Calculated properties

transition-state theory on rev-vdW-DF2//r2SCAN+rVV10 predicts that the reaction [C4H9S]* + MoCl5 → Cl* + [C4H9S]MoCl4 at a full inhibitor layer of butanethiol (bound by BuSH → C4H9S* + ½ H2; 5.3 per nm²) on tungsten (110) surface with an ordered (2×1) oxygen adlayer in three-fold hollows at half-monolayer coverage (at a gas pressure of 10 Pa, in a 1.70 nm² simulation cell) (remark: not checked against measurements; a higher saddle may lie on the way; an inhibitor lifts off the surface, over an unknown barrier; each molecule is taken to wait as the bound ion; from a constrained structure, not a true saddle; with estimated vibrations) has a lg(k_rev/s⁻¹), T = 400 °C of -0.3 and a log10 γ (γ = reaction probability per collision) at 400 °C of -10.1.
transition-state theory on r2SCAN+rVV10 predicts that the reaction Mn(iPr-amd)2 → Mn(iPr-amd)* + iPr-amd* (Mn(iPr-amd)2 = bis(N,N'-diisopropylacetamidinato)manganese) on clean Cu(111) (at a gas pressure of 10 Pa, in a 1.48 nm² simulation cell) (remark: this method missed its lab check on sticking probabilities; from a constrained structure, not a true saddle; with estimated vibrations) has a lg(k_rev/s⁻¹), T = 250 °C of 9.7.
transition-state theory on r2SCAN+rVV10 gives the reaction MoCl5 → MoCl4* + Cl* at a full inhibitor layer of octylphosphonic acid (bound by OctPO3H2 → PC8H18O3* + ½ H2; 5.0 per nm²) on clean (100) surface of TiN (at a gas pressure of 10 Pa, in a 1.78 nm² simulation cell) (remark: not checked against measurements; a product has no bond to the surface, and might desorb; an unconfirmed saddle; with estimated vibrations) a lg(k_rev/s⁻¹), T = 400 °C of -0.5.
transition-state theory on rev-vdW-DF2//r2SCAN+rVV10 gives the reaction CCTBA → Co2(CO)5(C6H10)* + CO* (CCTBA = dicobalt hexacarbonyl tert-butylacetylene) at a full inhibitor layer of aniline (bound by aniline → C6H6N* + ½ H2; 1.9 per nm²) on clean Ru(0001) (at a gas pressure of 10 Pa, in a 1.57 nm² simulation cell) (remark: not checked against measurements; from a constrained structure, not a true saddle; other bonds change too; the top may be a constrained point on the way into the layer; with estimated vibrations) a lg(k_rev/s⁻¹), T = 250 °C of -17.7.
transition-state theory on rev-vdW-DF2//r2SCAN+rVV10 gives the reaction F* + HfCl4 → Cl* + HfFCl3 at a full inhibitor layer of aniline (bound by aniline → aniline*; 3.3 per nm²) on amorphous HfO2 with 6.7 F per nm² (1.19 nm² cell, gas at 10 Pa) (remark: not checked against measurements; from a constrained structure, not a true saddle; one patch of a glass that a learned potential made; the slab has a lower form; the top may be a constrained point on the way into the layer; with estimated vibrations) a lg(k_rev/s⁻¹), T = 250 °C of 6.5 and a log10 γ (γ = reaction probability per collision) at 250 °C of -8.0.